At the DFT-r2SCAN level, a (110) slab of Heusler YAu2In (slab thickness = 9.7 Å) shows a density of states within about 0.2 eV of the Fermi energy of 0.543 states/eV per atom.
At the BEEF-vdW level, a (100) slab of YRh2Ga2 in #129 (slab thickness = 4.2 Å) (remark: doubtful) shows a density of states within about 0.2 eV of the Fermi energy of 0.602 states/eV per atom.
According to vdW-DF-cx+SOC, a (100) slab of CaCo2Sn2 in #139 (slab thickness = 4.2 Å) has a density of states within about 0.2 eV of the Fermi energy of 1.205 states/eV per atom, a maximum spin magnetic moment on a single atom of 1.104 μ_B and a max. abs. orbital moment on a single atom of 0.115 μ_B.
At the HSE12 level, a (101) film of PtIn2 (about 11 Å thick) (remark: doubtful) shows a density of states within about 0.2 eV of the Fermi energy of 0.341 states/eV per atom.
According to rVV10, a sheet of Zr2Sn3S3Se7 in Cm (2 layers) has a density of states within about 0.2 eV of the Fermi energy of 0.203 states/eV per atom.
According to DFT-r2SCAN, a (110) slab of HfTiMoNi in #99 (slab thickness = 11.2 Å) has a density of states within about 0.2 eV of the Fermi energy of 1.062 states/eV per atom.
According to DFT-HSE06, the (001) surface of TiVGe in I4/mmm (20.8 Å film) has a density of states within about 0.2 eV of the Fermi energy of 0.388 states/eV per atom.
At the optB86b-vdW level, a (10-10) slab of LaCuGa in #189 (slab thickness = 18.2 Å) shows a density of states within about 0.2 eV of the Fermi energy of 0.723 states/eV per atom.
According to DFT-r2SCAN, a (10-10) film of Nb4V2C3 (about 9 Å thick ({11-20} on the underlying hexagonal axes), with Ta for the outermost Nb) has a density of states within about 0.2 eV of the Fermi energy of 0.490 states/eV per atom, a spin polarization near the Fermi level of 6.59 % and a maximum spin magnetic moment on a single atom of 1.049 μ_B.
At the HISS level, a (111) slab of Sc6In2N in #225 (slab thickness = 10.3 Å) shows a density of states within about 0.2 eV of the Fermi energy of 0.637 states/eV per atom.
At the DFT-HSE06 level, the (100) surface of Ir2Zn2B in P4/mbm (5.7 Å film) shows a density of states within about 0.2 eV of the Fermi energy of 0.283 states/eV per atom.
According to DFT-PBEsol, the (010) surface of InSbTe4 in C2/m (8.6 Å film) has a density of states within about 0.2 eV of the Fermi energy of 0.520 states/eV per atom.